Simulation summary

r2SCAN+U run on cubic CsMnF3 finished: mean phonon frequency (Cs) = 84 cm-1, mean phonon frequency (Mn) = 190 cm-1, mean phonon frequency (F) = 227 cm-1
r2SCAN and r2SCAN+rVV10 run on IrTe6Br3 (R-3c) finished: electronic permittivity = 9.76, ionic permittivity = 13.4, refractive index = 3.12, birefringence = 0.766, reflectance below the gap = 0.265, electronic polarisability = 55.1 Å³ per formula unit